DFT-r2SCAN gives InGa₃SbAs₃ (Amm2) (at 2 GPa) a volume of 24.9 Å³ per atom.
PET-OMAD-S (machine-learned potential) predicts that Zr₂Al (I4/mmm) has a volume of 20.1 Å³ per atom.